[r²SCAN+rVV10] Cu2O(111) (clean surface), surface O atom (bonded to Cu, and to C and Al of the adsorbate; 1.2 Å above the adsorbate-free surface's top heavy atom) beside reacted AlEt3 (split into C4H10Al (on Cu and O) and C2H5O (with O from the slab, with no bond to the surface)), 0.81 nm⁻² coverage (remark: another termination may be more stable; the surface is metastable, as it has a lower form; other products may be lower): bond distance R(O–Cu) = 1.89 angstrom, interatomic distance of the O-C bond (substrate to adsorbate) = 1.44 angstrom, interatomic distance of the O-Al bond (substrate to adsorbate) = 1.83 angstrom